Calculated properties

| compound | space group | case | method | remark | result |
|---|---|---|---|---|---|
| reaction BCl(NH2)2(g) + e⁻ → B(NH2)2(g) + Cl⁻(g) | - | - | PBE0-D3(BJ)//ωB97X-D3(BJ) | not checked against measurements | thermochemical threshold Eth(0 K) 1.70 eV |
| the gas-phase dissociative electron attachment e⁻ + SiMe(OEt) → SiMe + OEt⁻ | - | - | r²SCAN-D4//ωB97X-D3(BJ) | not checked against measurements | thermochemical threshold Eth(0 K) 2.94 eV |
| gas-phase reaction Ge(SH)4 → Ge(SH)3 + SH | - | - | a collision-limit estimate on PBE0-D3(BJ) | not checked against measurements | maximum possible log10 k∞ at 200 °C, k∞ in s⁻¹ -14.4; maximum possible log10 k∞ at 300 °C, k∞ in s⁻¹ -8.8; maximum possible log10 k∞ at 400 °C, k∞ in s⁻¹ -4.8 |
| nickel monoaluminide | No. 221 | Fe_Ni | RPBE | it's magnetic in only some functionals | Fe defect site moment along the supercell's total magnetic moment 1.09 μ_B |
| the gas-phase reaction Zr(NHEt)(NMe2)3 → Zr(NMe2)3 + NHEt | - | - | a collision-limit estimate on CCSD(T)//PBE0-D3(BJ) | not checked against measurements | maximum possible log10 k∞ at 200 °C, k∞ in s⁻¹ -24.2; maximum possible log10 k∞ at 300 °C, k∞ in s⁻¹ -16.6; maximum possible log10 k∞ at 400 °C, k∞ in s⁻¹ -11.3 |
| (3-dimethylaminopropyl)dimethylindium adsorbed on amorphous InGaZnO4 with 6.9 OH per nm² | - | undissociated, 0.86 molecules/nm² | r²SCAN+rVV10 | partly dissociated, with a bond stretched by over 18%; one small patch, and a learned potential made the glass; the surface is metastable, as it has a lower form; a bond of the surface opens | surface distortion energy 1.29 eV; energy cost of distorting the adsorbate from its free geometry to its adsorbed geometry 1.18 eV; interaction energy (E_int) of the distorted fragments, adsorbate and surface -3.67 eV; non-local dispersion part of the adsorption energy -0.56 eV |
| monoclinic hafnia | No. 14 | C_O–H_i, net charge -1, at the O lattice position having 4 Hf atoms 2.14 to 2.25 Å away | DFT (r2SCAN) | - | Bader atomic charge at a single O site (distance to defect centre: 4.7 Å) -1.30 e |
| amorphous SiO2 bearing 4.1 OH per nm², with adsorbed HBr | - | undissociated, 0.69 molecules/nm² | r²SCAN+rVV10 | one small patch, and a learned potential made the glass; the surface is metastable, as it has a lower form | Bader net charge on the adsorbed molecule or its fragments -0.03 e; vacuum energy level shift on adsorption 0.26 eV |